Relaxed structures from a DFT study of these cases:
- an O vacancy with added H near the interface of SiO2 on the polar faces of 4H-SiC (model 3)
- an O vacancy near the interface of SiO2 on the polar faces of 4H-SiC (model 3)

They can include metastable forms and reference structures, such as a clean host or a free molecule. Learned potentials proposed many of the starting structures, and made any amorphous part.

A periodic cell (C91H9O61Si119, charge +3), relaxed in r2SCAN:
280
Lattice="11.0972 0 0 -0.4268 11.089 0 -0.2774 0.1456 26.3739" pbc="T T T"
C 4.133 4.51 0.593
C 3.279 7.501 0.589
C 0.043 0.07 0.737
C 8.035 0.802 0.662
C 5.037 1.543 0.691
C 1.967 2.202 0.743
C 10.137 3.029 0.72
C 7.148 3.781 0.665
C 1.162 5.238 0.737
C 5.51 9.658 0.666
C 9.305 5.986 0.785
C 6.319 6.726 0.751
C 0.34 8.192 0.784
C 8.515 8.998 0.816
C 2.421 10.428 0.831
Si 3.724 2.767 1.224
Si 9.777 1.28 1.259
Si 6.745 2.044 1.298
Si 0.734 3.515 1.324
Si 8.86 4.261 1.31
Si 5.861 4.998 1.291
Si 2.873 5.754 1.256
Si 8.036 7.221 1.336
Si 5.02 7.957 1.294
Si 4.195 10.902 1.27
Si -0.096 6.475 1.357
Si 2.034 8.677 1.367
Si 10.236 9.464 1.395
Si 7.178 10.199 1.359
Si 1.631 0.562 1.609
C 9.739 1.296 3.193
C 6.738 2.042 3.193
C 3.734 2.781 3.159
C 0.758 3.519 3.224
C 8.866 4.257 3.21
C 5.871 5 3.187
C 2.896 5.749 3.173
C -0.086 6.48 3.246
C 8.026 7.236 3.226
C 5.02 7.961 3.194
C 7.173 10.183 3.236
C 4.179 10.908 3.192
C 2.05 8.687 3.257
C 10.186 9.446 3.278
C 1.625 0.564 3.404
Si 6.311 0.319 3.836
Si 8.451 2.53 3.823
Si 5.449 3.276 3.807
Si 2.47 4.021 3.815
Si 10.577 4.757 3.847
Si 7.588 5.495 3.825
Si 4.596 6.235 3.819
Si 6.734 8.453 3.838
Si 3.754 9.19 3.849
Si 3.355 1.068 3.872
Si 0.322 1.813 3.892
Si 1.622 6.964 3.858
Si 9.737 7.717 3.866
Si 0.778 9.907 3.933
Si 8.889 10.674 3.859
C 6.315 0.318 5.742
C 8.452 2.535 5.734
C 5.459 3.28 5.719
C 2.478 4.024 5.731
C 7.593 5.499 5.732
C 4.603 6.241 5.728
C 6.735 8.453 5.744
C 3.344 1.068 5.77
C 0.336 1.81 5.784
C 10.587 4.763 5.752
C 1.626 6.975 5.762
C 9.734 7.719 5.768
C 3.755 9.197 5.756
C 0.775 9.924 5.816
C 8.882 10.671 5.764
Si 6.74 2.046 6.339
Si 8.878 4.267 6.343
Si 5.883 5.009 6.336
Si 1.627 0.576 6.388
Si 9.727 1.309 6.369
Si 3.759 2.797 6.354
Si 0.773 3.539 6.366
Si 2.904 5.747 6.361
Si -0.08 6.49 6.374
Si 8.022 7.225 6.356
Si 5.029 7.961 6.361
Si 2.057 8.694 6.396
Si 10.157 9.439 6.397
Si 7.17 10.174 6.361
Si 4.187 10.917 6.373
C 6.742 2.044 8.24
C 8.888 4.275 8.242
C 5.883 5.014 8.238
C 1.626 0.579 8.306
C 9.735 1.308 8.264
C 3.756 2.799 8.254
C 0.78 3.541 8.276
C 2.902 5.754 8.27
C -0.073 6.504 8.283
C 8.03 7.232 8.254
C 5.027 7.963 8.268
C 2.053 8.703 8.303
C 10.162 9.448 8.306
C 7.175 10.17 8.269
C 4.181 10.917 8.274
Si 7.172 3.781 8.827
Si -0.09 0.085 8.909
Si 8.029 0.811 8.858
Si 5.028 1.56 8.862
Si 2.063 2.312 8.892
Si 10.163 3.034 8.855
Si 4.175 4.521 8.871
Si 1.2 5.269 8.892
Si 9.313 6.009 8.867
Si 6.325 6.742 8.861
Si 3.325 7.471 8.914
Si 0.349 8.227 8.931
Si 8.459 8.943 8.911
Si 5.464 9.685 8.884
Si 2.479 10.424 8.909
C 7.177 3.785 10.706
C 8.029 0.802 10.764
C 5.023 1.559 10.764
C 2.069 2.321 10.829
C 10.169 3.028 10.764
C 4.168 4.526 10.779
C 1.196 5.278 10.821
C 9.331 6.015 10.766
C 6.333 6.751 10.755
C 3.315 7.473 10.85
C 8.472 8.939 10.843
C 5.465 9.685 10.789
C 2.479 10.427 10.842
C -0.091 0.098 10.853
C 0.354 8.249 10.873
Si 6.745 2.058 11.292
Si 8.887 4.284 11.298
Si 5.895 5.023 11.301
Si 1.635 0.589 11.391
Si 9.698 1.329 11.392
Si 3.799 2.813 11.43
Si 0.763 3.552 11.362
Si -0.077 6.52 11.435
Si 8.037 7.194 11.43
Si 5.043 7.956 11.398
Si 7.176 10.167 11.399
Si 4.199 10.921 11.401
Si 2.9 5.743 11.454
Si 2.059 8.716 11.512
Si 10.16 9.466 11.505
C 6.75 2.034 13.116
C 8.916 4.289 13.132
C 5.877 5.031 13.129
C 1.643 0.625 13.342
C 0.739 3.567 13.345
C 5.042 7.928 13.289
C 7.163 10.154 13.287
C 4.208 10.918 13.311
C 3.836 2.82 13.416
C 2.892 5.724 13.435
C -0.055 6.534 13.35
C 8.043 7.154 13.374
C 9.653 1.354 13.49
C 2.078 8.741 13.54
C 10.163 9.505 13.489
Si 0.294 1.828 13.61
Si 6.35 0.373 13.799
Si 10.508 4.834 13.829
Si 3.408 1.085 13.895
Si 8.294 2.715 13.898
Si 5.686 3.349 13.889
Si 7.554 5.324 13.882
Si 4.664 6.186 13.871
Si 6.757 8.395 13.862
Si 2.476 3.97 13.953
Si 9.727 7.723 14.017
Si 3.872 9.193 14.004
Si 8.789 10.678 14.045
Si 1.627 6.977 14.062
Si 0.784 10.029 14.068
C 7.19 3.794 15.13
O 6.461 0.591 15.42
O 10.219 5.033 15.467
O 4.858 5.968 15.494
H 9.74 7.7 15.499
O 6.713 8.29 15.491
O 3.408 0.982 15.559
O 2.222 3.632 15.616
O 4.218 9.183 15.653
O 0.906 10.449 15.743
O 8.48 10.711 15.679
O 1.571 6.891 15.76
H 7.158 3.786 16.216
Si 2.437 0.216 16.542
Si 5.57 8.781 16.523
Si 7.122 11.141 16.491
Si 1.326 3.289 16.866
O -0.29 3.053 16.954
Si 10.391 4.663 16.987
Si 4.811 6.059 17.092
Si 1.856 6.414 17.264
O 6.307 9.988 17.312
O 7.931 1.247 17.49
O 1.907 1.823 17.497
O 0.981 4.911 17.47
O 5.237 7.558 17.533
O 3.285 5.809 17.56
O 5.597 4.867 17.819
O 2.606 10.603 17.816
O 9.528 5.514 17.99
O 1.445 7.398 18.44
H 2.121 1.668 18.468
Si 7.602 1.661 19.001
O 7.005 3.163 19.081
Si 5.673 4.059 19.228
Si 2.514 10.455 19.443
O 4.383 3.087 19.513
Si 9.551 6.155 19.532
O 10.311 7.593 19.601
O 6.535 0.632 19.665
O 1.125 9.654 19.721
O 8.991 1.646 19.827
Si 0.76 8.059 19.789
O 2.869 0.958 19.927
O 8.021 6.388 19.915
O 3.807 9.621 19.895
O 10.392 5.02 20.334
O 5.787 5.132 20.425
O 5.82 7.787 20.486
Si 3.773 2.146 20.712
Si 6.665 6.442 20.814
Si 4.75 8.878 21.032
O 1.271 7.554 21.223
Si 6.248 0.537 21.274
Si 9.001 1.682 21.45
O 4.906 1.399 21.564
O 2.875 3.04 21.687
O 5.579 10.092 21.716
O 9.352 3.171 21.931
Si 10.331 4.445 21.871
O 10.082 0.635 22.003
O 7.521 1.236 21.976
O 3.733 8.115 22
O 2.752 5.671 22.092
Si 2.42 7.239 22.343
O 7.086 6.346 22.363
O 0.675 4.092 22.471
Si 2.282 4.222 22.643
O 9.642 5.626 22.695
O 8.742 9.624 23.258
Si 8.258 5.989 23.425
Si 9.496 11.045 23.464
O 1.983 7.599 23.881
O -0.123 11.04 24.105
O 2.751 4.138 24.192
O 8.643 7.269 24.299
O 9.011 0.843 24.446
Si 8.047 8.738 24.425
O 7.848 4.852 24.459
O 6.441 8.614 24.508
O 5.322 4.204 24.583
O 5.956 11.097 24.645
O 7.097 2.419 24.654
O 4.041 6.412 24.729
O 3.954 9.112 24.664
Si 3.937 4.831 25.103
Si 3.157 7.745 25.065
Si 7.578 0.992 25.186
Si 6.782 3.883 25.187
Si 5.378 9.675 25.185
Si 0.832 0.408 25.558
O 1.373 1.983 25.695
O 8.539 9.44 25.785
O 1.754 10.56 25.779
H 4.767 1.671 25.965
H 9.894 3.201 25.994
H 0.83 5.38 26.011
H 6.059 6.872 26.029
H 9.065 6.146 26.07
H 0.064 8.35 26.06

A periodic cell (C91H9O61Si119, charge +3), relaxed in r2SCAN:
280
Lattice="11.0972 0 0 -0.4268 11.089 0 -0.2774 0.1456 26.3739" pbc="T T T"
C 4.141 4.51 0.597
C 3.289 7.5 0.592
C 0.053 0.069 0.741
C 8.046 0.801 0.661
C 5.046 1.542 0.692
C 1.975 2.201 0.745
C 10.146 3.029 0.722
C 7.155 3.78 0.666
C 1.171 5.238 0.739
C 5.521 9.659 0.667
C 9.313 5.985 0.787
C 6.327 6.725 0.754
C 0.349 8.191 0.787
C 8.524 8.996 0.817
C 2.431 10.427 0.837
Si 3.732 2.767 1.224
Si 9.787 1.279 1.26
Si 6.755 2.043 1.296
Si 0.742 3.514 1.324
Si 8.867 4.26 1.31
Si 5.868 4.997 1.292
Si 2.882 5.754 1.256
Si 8.045 7.22 1.337
Si 5.028 7.957 1.294
Si 4.205 10.901 1.27
Si -0.088 6.475 1.357
Si 2.044 8.676 1.368
Si 10.245 9.464 1.396
Si 7.187 10.199 1.357
Si 1.64 0.562 1.612
C 9.746 1.295 3.195
C 6.745 2.041 3.194
C 3.741 2.78 3.162
C 0.764 3.518 3.226
C 8.872 4.256 3.212
C 5.877 4.999 3.19
C 2.903 5.749 3.175
C -0.08 6.479 3.248
C 8.033 7.236 3.229
C 5.027 7.961 3.197
C 7.181 10.182 3.236
C 4.187 10.908 3.195
C 2.057 8.686 3.26
C 10.193 9.446 3.281
C 1.632 0.563 3.407
Si 6.318 0.318 3.836
Si 8.457 2.529 3.823
Si 5.456 3.275 3.806
Si 2.477 4.02 3.815
Si 10.583 4.756 3.847
Si 7.595 5.495 3.825
Si 4.602 6.235 3.819
Si 6.74 8.453 3.838
Si 3.761 9.19 3.849
Si 3.362 1.068 3.873
Si 0.328 1.813 3.893
Si 1.628 6.964 3.859
Si 9.743 7.716 3.867
Si 0.784 9.906 3.933
Si 8.895 10.673 3.86
C 6.32 0.318 5.744
C 8.456 2.535 5.736
C 5.464 3.279 5.721
C 2.483 4.023 5.734
C 7.598 5.499 5.734
C 4.607 6.24 5.73
C 6.74 8.453 5.745
C 3.349 1.068 5.773
C 0.34 1.81 5.787
C 10.591 4.763 5.755
C 1.63 6.974 5.764
C 9.739 7.719 5.771
C 3.759 9.197 5.757
C 0.779 9.925 5.818
C 8.886 10.671 5.766
Si 6.745 2.044 6.339
Si 8.883 4.267 6.343
Si 5.887 5.008 6.336
Si 1.632 0.576 6.389
Si 9.731 1.308 6.37
Si 3.764 2.797 6.354
Si 0.777 3.538 6.366
Si 2.907 5.746 6.36
Si -0.076 6.489 6.374
Si 8.026 7.225 6.356
Si 5.034 7.961 6.361
Si 2.061 8.694 6.395
Si 10.161 9.439 6.397
Si 7.175 10.174 6.362
Si 4.191 10.916 6.373
C 6.745 2.043 8.243
C 8.892 4.274 8.246
C 5.886 5.013 8.239
C 1.628 0.579 8.309
C 9.737 1.308 8.269
C 3.759 2.798 8.257
C 0.782 3.54 8.279
C 2.904 5.754 8.273
C -0.071 6.504 8.287
C 8.032 7.232 8.255
C 5.03 7.963 8.268
C 2.055 8.704 8.303
C 10.163 9.448 8.307
C 7.177 10.17 8.272
C 4.183 10.917 8.276
Si 7.175 3.779 8.827
Si -0.088 0.084 8.911
Si 8.031 0.809 8.861
Si 5.03 1.559 8.863
Si 2.064 2.311 8.893
Si 10.166 3.033 8.857
Si 4.178 4.52 8.868
Si 1.201 5.267 8.89
Si 9.314 6.009 8.868
Si 6.327 6.743 8.86
Si 3.327 7.473 8.91
Si 0.351 8.23 8.93
Si 8.461 8.943 8.913
Si 5.466 9.686 8.885
Si 2.481 10.424 8.91
C 7.179 3.781 10.705
C 8.029 0.8 10.77
C 5.024 1.558 10.767
C 2.069 2.321 10.836
C 10.17 3.026 10.775
C 4.169 4.526 10.779
C 1.195 5.276 10.828
C 9.329 6.015 10.768
C 6.333 6.752 10.755
C 3.315 7.477 10.846
C 8.472 8.939 10.846
C 5.464 9.686 10.79
C 2.478 10.427 10.842
C -0.091 0.098 10.854
C 0.353 8.252 10.868
Si 6.746 2.055 11.297
Si 8.886 4.284 11.299
Si 5.899 5.022 11.293
Si 1.634 0.585 11.397
Si 9.697 1.323 11.399
Si 3.801 2.81 11.423
Si 0.763 3.549 11.36
Si 2.903 5.751 11.436
Si -0.08 6.527 11.428
Si 8.036 7.196 11.433
Si 5.044 7.958 11.396
Si 7.174 10.163 11.406
Si 4.197 10.92 11.406
Si 2.055 8.718 11.513
Si 10.159 9.468 11.51
C 6.748 2.03 13.122
C 8.915 4.287 13.133
C 5.882 5.027 13.119
C 1.641 0.623 13.337
C -0.059 6.544 13.334
C 5.037 7.931 13.287
C 7.157 10.148 13.296
C 4.202 10.919 13.311
C 3.835 2.818 13.424
C 0.736 3.565 13.409
C 2.894 5.741 13.431
C 8.039 7.155 13.382
C 9.648 1.352 13.502
C 2.071 8.741 13.534
C 10.162 9.51 13.486
Si 0.291 1.811 13.628
Si 6.343 0.366 13.808
Si 10.492 4.86 13.832
Si 3.4 1.075 13.922
Si 8.293 2.712 13.905
Si 5.693 3.351 13.889
Si 2.49 3.992 13.866
Si 7.554 5.326 13.883
Si 4.678 6.189 13.854
Si 6.748 8.39 13.879
Si 9.724 7.736 14.015
Si 3.858 9.196 14.004
Si 1.61 6.99 14.058
Si 0.783 10.033 14.095
Si 8.783 10.671 14.056
C 7.19 3.798 15.132
O 6.452 0.578 15.427
O 10.164 5.152 15.446
O 4.891 5.924 15.473
H 9.745 7.727 15.496
O 6.671 8.254 15.508
O 3.387 0.985 15.561
O 4.193 9.173 15.643
O 2.272 3.782 15.72
O 0.903 10.44 15.732
O 8.461 10.685 15.687
O 1.516 6.874 15.761
H 7.153 3.785 16.219
H 2.874 4.406 16.238
Si 5.52 8.768 16.529
Si 7.103 11.117 16.504
Si 2.327 0.335 16.582
O 10.59 3.109 16.842
Si 1.117 3.175 16.855
Si 10.286 4.731 16.957
Si 4.794 6.025 17.069
O 1.59 1.719 17.22
O 3.221 5.617 17.348
Si 1.797 6.358 17.255
O 6.28 9.959 17.317
O 7.915 1.222 17.497
O 0.878 4.865 17.46
O 5.113 7.537 17.523
O 5.56 4.863 17.844
O 2.586 10.697 17.811
O 9.453 5.576 17.981
O 1.544 7.303 18.49
Si 7.603 1.661 19.007
O 7.024 3.174 19.059
Si 5.676 4.042 19.257
Si 2.546 10.474 19.424
O 4.401 3.073 19.549
Si 9.549 6.191 19.534
O 10.356 7.601 19.549
O 6.53 0.656 19.688
O 1.172 9.62 19.692
O 9.003 1.636 19.815
Si 0.804 8.046 19.792
O 3.83 9.556 19.798
O 8.037 6.452 19.957
O 2.982 0.854 20.123
O 10.383 5.035 20.309
O 5.82 5.136 20.429
O 5.819 7.794 20.494
Si 3.802 2.124 20.765
Si 6.667 6.461 20.834
Si 4.733 8.895 20.997
O 1.257 7.53 21.241
Si 6.264 0.565 21.303
Si 9.043 1.664 21.437
O 5.009 1.52 21.647
O 2.891 3.042 21.714
O 5.53 10.119 21.703
Si 10.341 4.453 21.848
O 9.392 3.158 21.908
O 10.131 0.628 22
O 7.586 1.19 21.988
O 3.715 8.148 21.983
O 2.795 5.681 22.096
Si 2.431 7.243 22.343
O 7.07 6.357 22.388
O 0.691 4.14 22.453
Si 2.3 4.234 22.64
O 9.624 5.618 22.673
O 8.757 9.623 23.258
Si 8.258 5.991 23.426
Si 9.518 11.041 23.459
O 2 7.592 23.887
O -0.106 11.026 24.111
O 2.744 4.16 24.202
O 8.664 7.268 24.299
O 9.036 0.838 24.449
Si 8.065 8.736 24.425
O 7.849 4.861 24.47
O 6.458 8.613 24.515
O 5.323 4.186 24.59
O 5.975 11.097 24.645
O 7.123 2.421 24.654
O 4.068 6.415 24.74
O 3.969 9.111 24.667
Si 3.943 4.832 25.104
Si 3.174 7.743 25.065
Si 7.599 0.991 25.182
Si 6.788 3.88 25.187
Si 5.393 9.675 25.183
Si 0.845 0.405 25.56
O 1.383 1.98 25.698
O 8.556 9.436 25.788
O 1.766 10.559 25.785
H 4.775 1.669 25.966
H 9.902 3.2 25.997
H 0.839 5.38 26.013
H 6.068 6.873 26.032
H 9.072 6.146 26.072
H 0.073 8.35 26.063

A periodic cell (C91H9O61Si119, charge +3), relaxed in r2SCAN:
280
Lattice="11.0972 0 0 -0.4268 11.089 0 -0.2774 0.1456 26.3739" pbc="T T T"
C 4.139 4.509 0.597
C 3.286 7.498 0.589
C 0.05 0.067 0.739
C 8.043 0.799 0.658
C 5.043 1.54 0.69
C 1.972 2.199 0.742
C 10.143 3.027 0.718
C 7.152 3.777 0.664
C 1.168 5.237 0.736
C 5.517 9.656 0.664
C 9.31 5.984 0.783
C 6.324 6.723 0.752
C 0.347 8.189 0.784
C 8.521 8.993 0.813
C 2.429 10.425 0.835
Si 3.73 2.765 1.222
Si 9.784 1.278 1.256
Si 6.752 2.041 1.294
Si 0.74 3.513 1.321
Si 8.864 4.258 1.306
Si 5.866 4.995 1.29
Si 2.88 5.752 1.254
Si 8.041 7.218 1.334
Si 5.025 7.955 1.291
Si 4.202 10.899 1.268
Si -0.091 6.473 1.354
Si 2.041 8.674 1.366
Si 10.242 9.462 1.393
Si 7.184 10.197 1.353
Si 1.637 0.56 1.609
C 9.743 1.294 3.192
C 6.742 2.039 3.192
C 3.738 2.779 3.16
C 0.762 3.517 3.223
C 8.87 4.255 3.208
C 5.875 4.998 3.188
C 2.9 5.747 3.173
C -0.083 6.478 3.245
C 8.03 7.234 3.226
C 5.024 7.959 3.194
C 7.178 10.181 3.233
C 4.184 10.906 3.193
C 2.054 8.685 3.258
C 10.19 9.444 3.277
C 1.629 0.562 3.405
Si 6.316 0.317 3.833
Si 8.454 2.528 3.819
Si 5.453 3.274 3.804
Si 2.474 4.019 3.812
Si 10.58 4.755 3.843
Si 7.592 5.493 3.822
Si 4.6 6.234 3.817
Si 6.738 8.451 3.835
Si 3.759 9.188 3.847
Si 3.36 1.067 3.87
Si 0.325 1.812 3.889
Si 1.626 6.962 3.856
Si 9.74 7.715 3.863
Si 0.781 9.905 3.93
Si 8.892 10.672 3.856
C 6.317 0.317 5.741
C 8.453 2.534 5.732
C 5.461 3.278 5.719
C 2.48 4.023 5.731
C 7.595 5.498 5.731
C 4.605 6.24 5.727
C 6.738 8.452 5.742
C 3.347 1.067 5.77
C 0.337 1.809 5.784
C 10.589 4.762 5.751
C 1.628 6.973 5.762
C 9.736 7.718 5.767
C 3.757 9.197 5.755
C 0.777 9.924 5.815
C 8.884 10.671 5.762
Si 6.742 2.045 6.337
Si 8.88 4.266 6.339
Si 5.884 5.008 6.334
Si 1.63 0.575 6.384
Si 9.728 1.308 6.364
Si 3.761 2.797 6.353
Si 0.775 3.538 6.364
Si 2.906 5.745 6.358
Si -0.079 6.488 6.37
Si 8.023 7.224 6.352
Si 5.031 7.96 6.358
Si 2.059 8.693 6.391
Si 10.158 9.438 6.392
Si 7.172 10.174 6.357
Si 4.189 10.916 6.37
C 6.742 2.044 8.241
C 8.888 4.275 8.24
C 5.883 5.014 8.238
C 1.626 0.58 8.305
C 9.734 1.309 8.262
C 3.756 2.799 8.255
C 0.78 3.54 8.275
C 2.903 5.754 8.27
C -0.073 6.503 8.281
C 8.029 7.231 8.252
C 5.028 7.963 8.267
C 2.055 8.704 8.301
C 10.161 9.448 8.303
C 7.174 10.171 8.268
C 4.182 10.917 8.274
Si 7.171 3.781 8.826
Si -0.09 0.086 8.902
Si 8.028 0.811 8.855
Si 5.027 1.561 8.863
Si 2.063 2.313 8.891
Si 10.163 3.034 8.851
Si 4.175 4.52 8.871
Si 1.2 5.268 8.889
Si 9.313 6.008 8.863
Si 6.324 6.741 8.86
Si 3.326 7.471 8.909
Si 0.35 8.227 8.921
Si 8.457 8.943 8.903
Si 5.464 9.685 8.882
Si 2.48 10.426 8.904
C 7.174 3.785 10.706
C -0.093 0.1 10.849
C 8.026 0.803 10.764
C 5.02 1.56 10.767
C 2.067 2.323 10.834
C 10.166 3.029 10.761
C 4.165 4.525 10.782
C 1.195 5.279 10.818
C 9.33 6.015 10.763
C 6.331 6.751 10.755
C 3.316 7.473 10.847
C 8.468 8.938 10.838
C 5.463 9.685 10.789
C 2.479 10.43 10.842
C 0.354 8.251 10.864
Si 6.742 2.059 11.295
Si 8.883 4.284 11.297
Si 5.892 5.023 11.303
Si 1.634 0.592 11.382
Si 9.694 1.332 11.387
Si 3.797 2.813 11.438
Si 0.757 3.555 11.362
Si -0.078 6.521 11.426
Si 8.036 7.192 11.425
Si 5.043 7.956 11.4
Si 7.173 10.168 11.397
Si 4.2 10.922 11.404
Si 2.898 5.744 11.454
Si 2.061 8.716 11.491
Si 10.155 9.466 11.478
C 6.745 2.035 13.119
C 8.91 4.291 13.13
C 5.872 5.032 13.131
C 0.729 3.574 13.343
C -0.055 6.542 13.335
C 5.039 7.928 13.291
C 7.161 10.152 13.286
C 4.207 10.918 13.315
C 1.636 0.629 13.354
C 3.825 2.819 13.429
C 2.888 5.731 13.425
C 8.042 7.153 13.37
C 9.647 1.356 13.491
C 2.081 8.743 13.549
C 10.152 9.506 13.476
Si 0.281 1.841 13.614
Si 6.35 0.373 13.803
Si 10.497 4.848 13.831
Si 3.409 1.079 13.913
Si 8.287 2.72 13.903
Si 5.679 3.351 13.895
Si 7.548 5.322 13.884
Si 4.657 6.185 13.878
Si 6.755 8.39 13.863
Si 2.466 3.983 13.963
Si 9.724 7.718 14.003
Si 3.883 9.197 14.022
Si 0.777 10.017 13.953
Si 8.778 10.685 14.038
Si 1.622 6.971 14.066
C 7.185 3.796 15.133
O 6.48 0.579 15.422
O 10.182 5.126 15.448
O 4.842 5.954 15.497
H 9.752 7.736 15.488
O 6.727 8.276 15.489
O 3.383 0.913 15.554
O 2.188 3.727 15.605
O 4.237 9.159 15.659
O 8.501 10.695 15.682
O 1.557 6.906 15.757
O 0.821 10.557 15.849
H 7.152 3.789 16.219
H 0.195 10.071 16.411
Si 5.583 8.754 16.533
Si 7.131 11.126 16.501
Si 2.41 0.488 16.722
Si 1.254 3.269 16.815
O 10.714 3.11 16.866
Si 10.358 4.716 16.965
Si 4.795 6.034 17.102
Si 1.827 6.397 17.265
O 6.326 9.964 17.313
O 1.748 1.84 17.362
O 7.939 1.228 17.497
O 0.939 4.916 17.454
O 5.263 7.524 17.534
O 3.265 5.825 17.566
O 5.558 4.824 17.82
O 2.573 10.672 17.863
O 9.507 5.569 17.978
O 1.397 7.401 18.417
Si 7.61 1.657 19.009
O 7.017 3.161 19.07
Si 5.66 4.024 19.24
O 4.396 3.039 19.547
Si 9.544 6.166 19.537
Si 2.524 10.452 19.492
O 10.299 7.605 19.627
O 6.541 0.638 19.682
O 1.121 9.64 19.725
O 9.009 1.627 19.818
Si 0.758 8.052 19.8
O 3.797 9.518 19.834
O 8.015 6.387 19.927
O 2.975 0.835 20.166
O 10.386 5.021 20.32
O 5.784 5.118 20.418
O 5.825 7.776 20.497
Si 3.81 2.114 20.78
Si 6.657 6.426 20.818
Si 4.739 8.865 21.013
O 1.284 7.524 21.22
Si 6.273 0.546 21.298
Si 9.046 1.655 21.439
O 5.022 1.502 21.649
O 2.907 3.029 21.736
O 5.534 10.101 21.698
O 9.381 3.15 21.916
Si 10.342 4.437 21.855
O 10.139 0.624 22.002
O 7.593 1.167 21.988
O 3.737 8.115 22.012
O 2.782 5.663 22.104
Si 2.434 7.227 22.344
O 7.075 6.323 22.369
O 0.689 4.107 22.459
Si 2.296 4.218 22.652
O 9.635 5.605 22.687
O 8.75 9.622 23.254
Si 8.258 5.978 23.419
Si 9.516 11.036 23.459
O 1.993 7.587 23.884
O -0.108 11.016 24.113
O 2.737 4.153 24.215
O 8.652 7.263 24.285
O 9.035 0.835 24.448
Si 8.058 8.731 24.419
O 7.846 4.857 24.472
O 6.451 8.61 24.511
O 5.319 4.184 24.589
O 5.972 11.093 24.643
O 7.119 2.417 24.65
O 4.062 6.412 24.739
O 3.962 9.11 24.667
Si 3.94 4.829 25.106
Si 3.168 7.74 25.062
Si 7.596 0.988 25.178
Si 6.785 3.876 25.185
Si 5.388 9.673 25.18
Si 0.842 0.401 25.558
O 1.38 1.976 25.696
O 8.552 9.428 25.783
O 1.765 10.556 25.784
H 4.772 1.667 25.964
H 9.9 3.199 25.993
H 0.837 5.378 26.011
H 6.065 6.87 26.03
H 9.068 6.146 26.067
H 0.071 8.348 26.06
